Calculated properties

| Compound | Space group | Case | Functional | Result |
|---|---|---|---|---|
| Ni2InGa | P63/mmc | spin-orbit: if heavy | r2SCAN | ρ(300 K) for 8 nm × 8 nm wire (r2SCAN, SOC-corrected where applicable) 14.1 uOhm cm |
| Ca4YScN4 | P-3m1, No. 164 | spin-orbit: if heavy | r2SCAN | ρ(300 K) for 8 nm × 8 nm wire (r2SCAN, SOC-corrected where applicable) 25.7 uOhm cm; ρ_ph(300 K) × density 24.0 μΩ cm g/cm³ |